First-principles data

r²SCAN run on Mg3Ta2O8 (Cmce) finished: electron Frohlich coupling = 1.67, electron polaron binding = 135 meV, electron polaron mass = 0.69 m_e, mean longitudinal polar phonon = 79 meV
r2SCAN+rVV10 and r2SCAN run on indium(III) chloride (InCl3) (C2/m) finished: electron Frohlich coupling = 2.28, electron polaron binding = 67 meV, electron polaron mass = 0.82 m_e, hole Frohlich coupling = 5.09, hole polaron binding = 157 meV, mean longitudinal polar phonon = 29 meV